Simulation summary

Sr2Cu6Sn in C2/m / PET-OMat-S (machine-learned potential) (remark: without LO-TO splitting) / highest Γ-point phonon frequency: 198 cm⁻¹
B₂NAs, nanosheet / GFN1-xTB (tight binding) (remark: without LO-TO splitting) / highest Γ-point phonon frequency: 1083 cm⁻¹
Rh2CoGe in I4/mmm / GGA-PBEsol (remark: without LO-TO splitting) / highest Γ-point phonon frequency: 255 cm⁻¹
orthorhombic Al₄PAs₃ in Amm2, no. 38 / PET-OMAD-S+D3(BJ) (machine-learned potential) (remark: without LO-TO splitting) / highest Γ-point phonon frequency: 412 cm⁻¹
monoclinic C₄H₂₁NO₆ in P2₁/m, no. 11, at 0.5 GPa / CHGNet 0.3.0+D3(BJ) (machine-learned potential) (remark: without LO-TO splitting) / highest Γ-point phonon frequency: 3263 cm⁻¹
LaCuAl in P-6m2 / optB88-vdW (remark: without LO-TO splitting) / highest Γ-point phonon frequency: 266 cm⁻¹
tetragonal CdZn₂HgS₄ in I4̄, no. 82 / PET-MAD-S 1.6 (machine-learned potential) (remark: without LO-TO splitting) / highest Γ-point phonon frequency: 310 cm⁻¹
cubic CsGa₆ in Pm3̄m, no. 221 / vdW-DF2 (remark: without LO-TO splitting) / highest Γ-point phonon frequency: 278 cm⁻¹